HSE06 on r2SCAN geometries gives an O atom (bonded to 2 In and 2 Ga at 1.86 to 2.29 Å) in amorphous 2:3:1 indium-gallium-zinc oxide (defect-free, quenched sample 7) (remark: such values missed their lab check; a learned potential made the glass) a quadrupole coupling C_Q of ¹⁷O of 3.61 MHz.
LAK on r2SCAN geometries gives an O atom (bonded to 2 In and 1 Ga; 1.79 Å from the defect) at interstitial H (charge +1; as a hydroxyl; nearest metals Ga at 2.4 Å, Ga at 2.4 Å, In at 2.8 Å, In at 2.9 Å and Ga at 3.0 Å) in amorphous indium gallium oxide with an atomic In:Ga ratio of 1:1 (remark: such values missed their lab check; a learned potential made the glass; includes a lasting rearrangement of the glass) a quadrupole coupling C_Q of ¹⁷O of 4.15 MHz.
HSE06 on r2SCAN geometries gives an O atom (bonded to 3 Ga at 1.87 to 2.02 Å) in amorphous indium gallium oxide with an atomic In:Ga ratio of 1:2 (defect-free, quenched sample 6) (remark: such values missed their lab check; a learned potential made the glass) a quadrupole coupling C_Q of ¹⁷O of 5.55 MHz.
LAK on r2SCAN geometries gives an O atom (bonded to 4 Zn; 3.49 Å from the defect) at an O vacancy (charge 0; the missing O was bonded to 1 In and 3 Zn; nearest metals Zn at 1.5 Å, Zn at 2.0 Å, Zn at 2.4 Å, In at 2.5 Å and Zn at 3.1 Å) in amorphous indium zinc oxide with an atomic In:Zn ratio of 1:5 (remark: such values missed their lab check; a learned potential made the glass) a quadrupole coupling C_Q of ¹⁷O of -2.17 MHz.
DFT-r2SCAN gives an O atom (bonded to 1 In, 1 Ga and 1 Zn; 2.82 Å from the defect) at an O vacancy holding one H (charge +1; as H on metal; the missing O was bonded to 3 Ga; nearest metals Ga at 1.8 Å, Ga at 2.0 Å, Ga at 2.5 Å, Ga at 3.4 Å and In at 3.6 Å) in amorphous In-Ga-Zn oxide (In:Ga:Zn = 1:4:1) (remark: such values missed their lab check; a learned potential made the glass) a quadrupole coupling C_Q of ¹⁷O of 5.63 MHz and a field-gradient asymmetry η of 0.84.
HSE06 on r2SCAN geometries gives an O atom (neighbours Ga at 1.83 Å (which has 4 O), Zn at 1.92 Å (4 O), Ga at 1.97 Å (4 O), Zn at 2.37 Å (5 O); 2.63 Å from the defect) at interstitial H (charge -1; as H on metal; nearest metals Ga at 1.6 Å, Ga at 2.7 Å, Ga at 2.9 Å, Zn at 3.2 Å and Zn at 3.4 Å) in amorphous In-Ga-Zn oxide (In:Ga:Zn = 1:2:1) (remark: such values missed their lab check; a learned potential made the glass; usually not the lowest form at this charge) a quadrupole coupling C_Q of ¹⁷O of 4.02 MHz and a field-gradient asymmetry η of 0.45.
DFT-r2SCAN predicts that an O atom (bonded to 4 In; 3.46 Å from the defect) at an O vacancy with one H 4.1 Å away (charge -1; as H on metal; the missing O was bonded to 1 In and 2 Ga; the metals nearest to the vacant site are In at 1.6 Å, In at 1.6 Å, In at 2.9 Å, In at 3.2 Å and Ga at 3.5 Å) in amorphous indium gallium oxide with an atomic In:Ga ratio of 2:1 (remark: such values missed their lab check; a learned potential made the glass; metals trap two of the electrons, and in HSE06 such forms are almost never as stable as charge +1; the sign means little, as η is near 1) has a quadrupole coupling C_Q of ¹⁷O of -2.55 MHz and a field-gradient asymmetry η of 0.90.
HSE06 on r2SCAN geometries predicts that an O atom (neighbours Ga at 1.84 Å (which has 4 O), Ga at 1.93 Å (5 O), Zn at 2.12 Å (3 O), Zn at 2.23 Å (4 O); 2.57 Å from the defect) at interstitial H (charge -1; as H on metal; nearest metals Zn at 1.7 Å, Zn at 1.7 Å, Zn at 2.8 Å, Zn at 3.1 Å and Ga at 3.2 Å) in amorphous gallium zinc oxide with an atomic Ga:Zn ratio of 1:1 (remark: such values missed their lab check; a learned potential made the glass; usually not the lowest form at this charge) has a quadrupole coupling C_Q of ¹⁷O of 3.95 MHz and a field-gradient asymmetry η of 0.83.
HSE06 on r2SCAN geometries predicts that an O atom (bonded to 4 Zn at 1.91 to 2.03 Å) in amorphous Ga-Zn oxide (Ga:Zn = 1:5) (defect-free, quenched sample 3) (remark: such values missed their lab check; a learned potential made the glass; the sign means little, as η is near 1) has a quadrupole coupling C_Q of ¹⁷O of -2.16 MHz.
DFT-r2SCAN gives an O atom (bonded to 4 In; 3.77 Å from the defect) at two interstitial H from a split H2 (charge 0; as one H on metal and a hydroxyl; the metals nearest to either H are In at 1.7 Å, In at 2.7 Å, In at 2.8 Å, In at 2.9 Å and In at 3.2 Å) in non-crystalline In₂O₃ (remark: such values missed their lab check; a learned potential made the glass; includes a lasting rearrangement of the glass) a quadrupole coupling C_Q of ¹⁷O of -1.72 MHz and a field-gradient asymmetry η of 0.57.
LAK on r2SCAN geometries predicts that an O atom (neighbours In at 2.05 Å (which has 4 O), In at 2.15 Å (5 O), In at 2.25 Å (5 O), In at 2.38 Å (6 O); 2.63 Å from the defect) at an O vacancy (charge +2; the missing O was bonded to 2 In and 2 Zn; nearest metals Zn at 2.3 Å, In at 2.4 Å, In at 2.4 Å, Zn at 2.7 Å and In at 3.8 Å) in amorphous indium zinc oxide with an atomic In:Zn ratio of 5:1 (remark: such values missed their lab check; a learned potential made the glass) has a quadrupole coupling C_Q of ¹⁷O of -1.76 MHz and a field-gradient asymmetry η of 0.67.
DFT-r2SCAN predicts that an O atom (bonded to 2 In and 2 Zn at 1.90 to 2.21 Å) in amorphous 2:1:3 indium-gallium-zinc oxide (defect-free, quenched sample 6) (remark: such values missed their lab check; a learned potential made the glass) has a quadrupole coupling C_Q of ¹⁷O of 3.32 MHz and a field-gradient asymmetry η of 0.43.
DFT-r2SCAN predicts that an O atom (bonded to 1 In and 3 Zn; 3.95 Å from the defect) at interstitial H (charge -1; as a hydroxyl; nearest metals Zn at 2.7 Å, In at 2.7 Å, Zn at 2.8 Å, Zn at 3.1 Å and Zn at 3.1 Å) in amorphous indium zinc oxide with an atomic In:Zn ratio of 1:2 (remark: such values missed their lab check; a learned potential made the glass; it may ionize in a larger cell; metals trap two of the electrons, and in HSE06 such forms are almost never as stable as charge +1; includes a lasting rearrangement of the glass) has a quadrupole coupling C_Q of ¹⁷O of -1.94 MHz and a field-gradient asymmetry η of 0.58.
DFT-r2SCAN predicts that an O atom (bonded to 4 Zn at 1.87 to 2.32 Å) in amorphous gallium zinc oxide with an atomic Ga:Zn ratio of 1:2 (defect-free, quenched sample 6) (remark: such values missed their lab check; a learned potential made the glass) has a quadrupole coupling C_Q of ¹⁷O of 3.86 MHz and a field-gradient asymmetry η of 0.39.
HSE06 on r2SCAN geometries predicts that an O atom (bonded to 3 Ga at 1.87 to 1.95 Å) in amorphous gallium zinc oxide with an atomic Ga:Zn ratio of 2:1 (defect-free, quenched sample 4) (remark: such values missed their lab check; a learned potential made the glass) has a quadrupole coupling C_Q of ¹⁷O of 6.50 MHz.
DFT-r2SCAN predicts that an O atom (bonded to 1 Ga and 2 Zn; 2.64 Å from the defect) at an O vacancy with one H 2.2 Å away (charge -1; as H on metal; the missing O was bonded to 2 In and 1 Ga; the metals nearest to the vacant site are In at 1.4 Å, In at 1.9 Å, Ga at 2.9 Å, Zn at 3.0 Å and Ga at 3.1 Å) in InGaZnO₄ in a low-density amorphous state at 5.53 g/cm³ (remark: such values missed their lab check; a learned potential made the glass; it may ionize in a larger cell; metals trap two of the electrons, and in HSE06 such forms are almost never as stable as charge +1) has a quadrupole coupling C_Q of ¹⁷O of 5.10 MHz and a field-gradient asymmetry η of 0.53.
DFT-r2SCAN predicts that an O atom (bonded to 2 In and 2 Zn; 3.14 Å from the defect) at an O vacancy (charge 0; the missing O was bonded to 2 In and 2 Zn; nearest metals Zn at 1.8 Å, In at 2.2 Å, In at 2.2 Å, Zn at 2.4 Å and Zn at 3.1 Å) in amorphous indium zinc oxide with an atomic In:Zn ratio of 1:3 (remark: such values missed their lab check; a learned potential made the glass; it may ionize in a larger cell) has a quadrupole coupling C_Q of ¹⁷O of 3.73 MHz and a field-gradient asymmetry η of 0.83.
LAK on r2SCAN geometries gives an O atom (bonded to 1 In and 2 Ga; to 2 In and 2 Ga without the defect; 2.66 Å from the defect) at an O vacancy (charge +2; the missing O was bonded to 1 In, 2 Ga and 1 Zn; nearest metals In at 2.3 Å, Ga at 2.3 Å, Ga at 2.4 Å, Zn at 2.9 Å and Ga at 3.0 Å) in amorphous In-Ga-Zn oxide (In:Ga:Zn = 3:2:1) (remark: such values missed their lab check; a learned potential made the glass) a quadrupole coupling C_Q of ¹⁷O of 4.21 MHz.
DFT-r2SCAN predicts that an O atom (bonded to 2 Ga and 1 Zn; 3.72 Å from the defect) at an O vacancy holding two H (charge +2; as one H on metal and a hydroxyl; the missing O was bonded to 3 Ga; nearest metals Ga at 1.8 Å, Ga at 2.0 Å, Ga at 2.2 Å, Ga at 3.1 Å and Zn at 3.6 Å) in amorphous Ga-Zn oxide (Ga:Zn = 5:1) (remark: such values missed their lab check; a learned potential made the glass) has a quadrupole coupling C_Q of ¹⁷O of 5.70 MHz and a field-gradient asymmetry η of 0.26.
LAK on r2SCAN geometries gives an O atom (bonded to 2 In and 2 Zn; 2.56 Å from the defect) at interstitial H (charge +1; as a hydroxyl; nearest metals Zn at 2.3 Å, Zn at 2.5 Å, In at 2.6 Å, In at 2.8 Å and In at 2.8 Å) in amorphous 3:1:1 indium-gallium-zinc oxide (remark: such values missed their lab check; a learned potential made the glass; includes a lasting rearrangement of the glass) a quadrupole coupling C_Q of ¹⁷O of -2.70 MHz.
DFT-r2SCAN predicts that an O atom (bonded to 3 In at 2.09 to 2.17 Å) in amorphous indium zinc oxide with an atomic In:Zn ratio of 2:1 (defect-free, quenched sample 3) (remark: such values missed their lab check; a learned potential made the glass) has a quadrupole coupling C_Q of ¹⁷O of -4.43 MHz and a field-gradient asymmetry η of 0.75.
DFT-r2SCAN predicts that an O atom (bonded to 3 In at 2.12 to 2.20 Å) in amorphous 2:1:1 indium-gallium-zinc oxide (defect-free, quenched sample 8) (remark: such values missed their lab check; a learned potential made the glass) has a quadrupole coupling C_Q of ¹⁷O of 4.81 MHz and a field-gradient asymmetry η of 0.71.
HSE06 on r2SCAN geometries predicts that an O atom (bonded to 3 In and 1 Ga; to 3 In without the defect; 2.47 Å from the defect) at an O vacancy with one H 2.6 Å away (charge -1; as H on metal; the missing O was bonded to 3 In; the metals nearest to the vacant site are In at 1.6 Å, In at 2.2 Å, In at 2.5 Å, In at 2.8 Å and Ga at 3.0 Å) in amorphous indium gallium oxide with an atomic In:Ga ratio of 3:1 (remark: such values missed their lab check; a learned potential made the glass; it may ionize in a larger cell; metals trap two of the electrons, and in HSE06 such forms are almost never as stable as charge +1) has a quadrupole coupling C_Q of ¹⁷O of 2.48 MHz.
HSE06 on r2SCAN geometries predicts that an O atom (bonded to 1 In and 2 Ga at 1.88 to 2.16 Å) in amorphous In-Ga oxide (In:Ga = 1:5) (defect-free, quenched sample 3) (remark: such values missed their lab check; a learned potential made the glass) has a quadrupole coupling C_Q of ¹⁷O of 6.80 MHz.